LAK on r2SCAN geometries predicts that an O atom (bonded to 2 In, 1 Ga and 1 Zn; 3.48 Å from the defect) at an O vacancy holding one H (charge +1; as H on metal; the missing O was bonded to 2 Ga and 1 Zn; nearest metals Ga at 1.8 Å, Ga at 2.0 Å, Zn at 2.7 Å, Zn at 2.9 Å and Zn at 3.2 Å) in amorphous InGaZnO4 quenched at 3 K/ps (remark: such values missed their lab check; a learned potential made the glass; the sign means little, as η is near 1) has a ¹⁷O quadrupole coupling constant (C_Q) of -2.09 MHz. LAK on r2SCAN geometries gives an O atom (neighbours Zn at 1.98 Å (which has 4 O), Zn at 2.03 Å (5 O), In at 2.15 Å (6 O), In at 2.23 Å (5 O); 2.99 Å from the defect) at interstitial H (charge -1; as H on metal; nearest metals Zn at 1.8 Å, In at 1.8 Å, Zn at 3.0 Å, Ga at 3.0 Å and In at 3.0 Å) in a-InGaZnO (In:Ga:Zn = 2:1:2) (remark: such values missed their lab check; a learned potential made the glass; usually not the lowest form at this charge; includes a lasting rearrangement of the glass) a ¹⁷O quadrupole coupling constant (C_Q) of 1.97 MHz and an EFG asymmetry parameter η of 0.74. r2SCAN with semicore states predicts that an O atom (bonded to 1 In and 2 Ga at 1.82 to 2.28 Å) in amorphous InGaO_x (In/Ga = 1/1) (quenched, defect-free, sample ID 4) (remark: such values missed their lab check; a learned potential made the glass) has a ¹⁷O quadrupole coupling constant (C_Q) of 5.89 MHz. r2SCAN predicts that an O atom (bonded to 2 Ga and 2 Zn; 3.59 Å from the defect) at interstitial H (charge +1; as a hydroxyl; nearest metals Zn at 2.6 Å, Zn at 2.7 Å, Zn at 2.8 Å, Zn at 3.0 Å and Zn at 3.0 Å) in amorphous Ga-Zn oxide (Ga:Zn = 1:5) (remark: such values missed their lab check; a learned potential made the glass; includes a lasting rearrangement of the glass) has a ¹⁷O quadrupole coupling constant (C_Q) of -1.22 MHz and an EFG asymmetry parameter η of 0.88. LAK on r2SCAN geometries gives an O atom (bonded to 2 In and 1 Ga; 3.28 Å from the defect) at an O vacancy holding one H (charge -1; as H on metal; the missing O was bonded to 3 In and 1 Zn; nearest metals In at 1.9 Å, In at 2.2 Å, In at 2.2 Å, In at 2.4 Å and Zn at 2.9 Å) in a-InGaZnO (In:Ga:Zn = 4:2:3) (remark: such values missed their lab check; a learned potential made the glass; it may ionize in a larger cell; metals trap two of the electrons, and in HSE06 such forms are almost never as stable as charge +1) a ¹⁷O quadrupole coupling constant (C_Q) of 4.84 MHz. r2SCAN with semicore states predicts that an O atom (bonded to 2 Ga and 1 Zn at 1.82 to 2.05 Å) in amorphous In-Ga-Zn oxide (In:Ga:Zn = 1:3:2) (defect-free, quenched sample 1) (remark: such values missed their lab check; a learned potential made the glass) has a ¹⁷O quadrupole coupling constant (C_Q) of 5.24 MHz. r2SCAN predicts that an O atom (bonded to 3 In and 1 Zn at 2.08 to 2.34 Å) in amorphous In-Zn oxide (In:Zn = 2:1) (defect-free, quenched sample 2) (remark: such values missed their lab check; a learned potential made the glass) has a ¹⁷O quadrupole coupling constant (C_Q) of 2.76 MHz and an EFG asymmetry parameter η of 0.60.